| crystal | theory | change in entropy from reactants to products at 298 K and 1 bar [J/(mol K)] | vibrational zero-point term in Δ<sub>r</sub>H [kJ mol⁻¹] |
|---|---|---|---|
| gas-phase protolysis SiH(N(CH3)2)3 + CH3SH → SiH(N(CH3)2)2(SCH3) + HN(CH3)2 | ωB97X-D3(BJ) | 13.7 | 9.0 |